| formula | space group | theory | volume [Å³/atom] |
|---|---|---|---|
| CdHgSSe | R3m | MACE-MPA-0 (machine-learned potential) | 28.6 |